Calculated properties

With LDA, we obtain for a (100) slab of GaAu<sub>4</sub>Hf (thickness ≈ 7 Å, indexed as {110} in the underlying tetragonal cell) a work function of 5.0 eV.